Calculated properties

titanium monoselenide (P-6m2, #187) was studied in BEEF-vdW, where its average DOS within approximately ±0.2 eV of the Fermi level equals 0.242 states/eV per atom and its Fermi-surface average of v_F equals 2.239 10⁵ m/s.

TiPt6Pd (P4/mmm) (+2% biaxial strain in the (001) plane, other dimensions held) was studied in LDA, where its average DOS within approximately ±0.2 eV of the Fermi level equals 1.005 states/eV per atom.

the W-Ru-Ni compound WRu2Ni (P4/mmm, #123) ([001] axis strained uniaxially by +2%) was studied in WC, where its calculated energy band gap equals 0.00 eV.

barium platinum nitride (BaPtN) (P42/mmc, #131) was studied in MACE-MPA-0 (machine-learned potential) (remark: without LO-TO splitting), where its highest Γ-point phonon frequency equals 686 cm⁻¹.

Ba2MnZn2P2O2 (I4/mmm, #139) was studied in HSE06, where its atomic volume equals 18.7 Å³ per atom.

Within LDA, AuAs3O8 (C2/m) is found to have a calculated lowest direct bandgap of 0.845 eV.

zinc niobium fluoride (ZnNbF6) (P312, #149) (P = 20 GPa) was studied in r2SCAN, where its average DOS within approximately ±0.2 eV of the Fermi level equals 1.150 states/eV per atom.

Within r2SCAN, indium gallium sulfide (In5GaS8) (I-4, #82) ([110] axis strained uniaxially by +2%) is found to have a lowest optical-branch frequency at the BZ center (negative for an imaginary mode) of 28.62 cm⁻¹.

NaAgF6 (R-3) (-1% uniaxial strain along [1-100]) was studied in HSE06, where its calculated energy band gap equals 3.60 eV.

Within r2SCAN, Sn4SSeTe2 (R3m, #160) (+1.2% (11-20) biaxial strain) is found to have an atomic volume of 30.0 Å³ per atom.

Within rev-vdW-DF2, AlSBr (C2/m, #12) is found to have an atomic volume of 25.7 Å³ per atom.

CuC4N2H4Cl2 (C2/m, #12) (P = 6 GPa) was studied in MACE-MPA-0+D3(BJ) (machine-learned potential), where its lowest optical-branch frequency at the BZ center (negative for an imaginary mode) equals 119.4 cm⁻¹.

Within HSE06, Ba2PdH4 (I4/mmm) is found to have an elastic Debye temperature θ_D of 191.1 K.

Within r2SCAN, Ga2Al2B2Sb3P3 (C2, #5) (remark: doubtful) is found to have an effective mass of electrons of 0.30 m_0.

Within PET-OMat-S (machine-learned potential), calcium manganese arsenide (CaMn2As2) (P21/m, #11) (remark: without LO-TO splitting) is found to have a highest Γ-point phonon frequency of 271 cm⁻¹.

InGa2AlSb2As2 (Amm2, #38) was studied in r²SCANh (remark: doubtful: it includes the strain energy of another functional's geometry), where its excess enthalpy over a mechanical mixture of Amm2 InGa2AlSb4 and Amm2 InGa2AlAs4 equals 36.08 meV atom⁻¹.